- monoclinic HfO2(010) between W(110) electrodes, O atom (bonded to 3 Hf at 2.09 to 2.27 Å and 1 W at 2.15 Å; 2.1 Å into the monoclinic HfO2(010) from the electrode's outer plane) in a stack: r²SCAN (remark: one small model of the interface) Bader partial charge q of oxygen (ground state) -1.37 e, electron gain on the core-hole atom in bands within about 1 eV of the Fermi level -0.01
- SiO2 (amorphous, dried, strained and exposed Si, free OH: 1.4/nm²), O atom (bonded to P, and to Si of the surface) of intact adsorbed BuPO3H2, coverage = 0.69/nm2: r2SCAN on r2SCAN+rVV10 geometries (remark: one small patch, and a learned potential made the glass; the surface is metastable, as it has a lower form; at best metastable, as a reacted form is lower) ground-state partial charge on O from Bader analysis -1.56 e, q_Bader(O) with the core hole (hole charge included) -0.88 e, adsorbate Bader electron gain in the core-hole state (overstates charge transfer) 0.15
- monoclinic HfO2 in P21/c, Ti on Hf's site, charge 0: r²SCAN ⟨q_Bader⟩ over 2 O atoms at 1.9 Å from the defect centre -1.23 e, Bader charge of one O atom 2.0 Å from the defect center -1.24 e, ⟨q_Bader⟩ over 2 O atoms at 2.1 Å from the defect centre -1.32 e, ⟨q_Bader⟩ over 2 O atoms at 2.3 Å from the defect centre -1.33 e, Bader charge of one Hf atom 3.2 Å from the defect center 2.65 e, ⟨q_Bader⟩ over 3 Hf atoms at 3.4 Å from the defect centre 2.65 e
- clean amorphous InGaZnO4 surface, surface O atom (bonded to 2 Ga; 0.4 Å below the surface's top heavy atom): r2SCAN on r2SCAN+rVV10 geometries (remark: one small patch, and a learned potential made the glass) ground-state partial charge on O from Bader analysis -1.19 e, q_Bader(O) with the core hole (hole charge included) -0.71 e
- wurtzite ZnO in No. 186, Zn-site Cu next to Zn-site In (CuZn–InZn), charge state 0: r²SCAN Bader charge of one O atom 1.2 Å from the defect center -1.24 e, Bader charge of one O atom 2.0 Å from the defect center -1.27 e, ⟨q_Bader⟩ over 2 O atoms at 2.9 Å from the defect centre -1.27 e, ⟨q_Bader⟩ over 2 Zn atoms at 2.9 Å from the defect centre 1.26 e, ⟨q_Bader⟩ over 2 O atoms at 3.0 Å from the defect centre -1.24 e, Bader charge of one O atom 3.7 Å from the defect center -1.28 e
- hydroxylated m-ZrO2(-111) slab with 4.5 bridge-bonded OH per nm² of surface, surface O atom (bonded to 3 Zr, and to Hf of the adsorbate; 0.9 Å below the adsorbate-free surface's top heavy atom) beside the adsorbed product of the step O-H* + Hf(NEtMe)4 → O-Hf(NEtMe)3* + HNEtMe, coverage = 0.75/nm2: r2SCAN on r2SCAN+rVV10 geometries (remark: the product may have lower forms) ground-state partial charge on O from Bader analysis -1.37 e, q_Bader(O) with the core hole (hole charge included) -0.84 e
- TiN(111)/o-Hf0.5Zr0.5O2/TiN(111) capacitor with 5.6 excess O atoms/nm², O atom (bonded to 2 Hf at 2.11 to 2.27 Å and 2 Zr at 2.19 to 2.23 Å; 2.6 Å from the defect's centre; 4.1 Å into the orthorhombic Hf0.5Zr0.5O2 from the electrode's outer plane that the polarization points away from) at interstitial H (2.2 Å into the orthorhombic Hf0.5Zr0.5O2 from the electrode's outer plane that the polarization points away from) in a stack: r²SCAN (remark: one small model of the interface; the oxide has a head-to-head domain wall) Bader partial charge q of oxygen (ground state) -1.37 e, electron gain on the core-hole atom in bands within about 1 eV of the Fermi level 0.00
- clean (0001) surface of ruthenium, O atom (in CH3O2S; bonded to S, and to Ru of the surface; one of 2 alike) of reacted MeSO3H (split into CH3O2S (on Ru) and OH (on Ru)), coverage = 0.99/nm2: r2SCAN on r2SCAN+rVV10 geometries (remark: other products may be lower) ground-state partial charge on O from Bader analysis -1.24 e, q_Bader(O) with the core hole (hole charge included) -0.78 e, adsorbate Bader electron gain in the core-hole state (overstates charge transfer) 0.64
- cubic In2O3, In-site Hf next to an O interstitial (Hf_In–O_i), +1 charge state, on the indium site with 6 oxygen neighbors between 2.13 and 2.23 Å: r²SCAN Bader charge of one O atom 1.0 Å from the defect center -0.68 e, Bader charge of one O atom 1.5 Å from the defect center -0.73 e, Bader charge of one O atom 2.1 Å from the defect center -1.31 e, Bader charge of one O atom 2.2 Å from the defect center -1.30 e, Bader charge of one O atom 2.3 Å from the defect center -1.31 e, Bader charge of one O atom 2.8 Å from the defect center -1.31 e
- sapphire (Al2O3), Al-site Ni (NiAl), charge state +1: r²SCAN ⟨q_Bader⟩ over 6 O atoms at 1.9 Å from the defect centre -1.39 e, Bader charge of one Al atom 2.6 Å from the defect center 2.52 e, ⟨q_Bader⟩ over 3 Al atoms at 2.8 Å from the defect centre 2.52 e, ⟨q_Bader⟩ over 3 O atoms at 3.2 Å from the defect centre -1.68 e, ⟨q_Bader⟩ over 2 Al atoms at 3.3 Å from the defect centre 2.52 e, Bader charge of one Al atom 3.5 Å from the defect center 2.52 e
- Si(100)-(2×1):Cl with Cl–Si–Si–Cl dimers, O atom (in C3H6O; bonded to C, and to Si of the surface) of reacted acetone (inserted into a surface Si-Si bond), coverage = 0.85/nm2: r2SCAN on r2SCAN+rVV10 geometries (remark: other products may be lower) ground-state partial charge on O from Bader analysis -1.39 e, q_Bader(O) with the core hole (hole charge included) -0.83 e, adsorbate Bader electron gain in the core-hole state (overstates charge transfer) 0.33
- TaN in No. 187, one O atom captured by the N monovacancy, 6 Ta and 8 N around the oxygen atom: r²SCAN partial charge on oxygen from Bader analysis -1.32 e, V_Bader(O) 9.2 Å³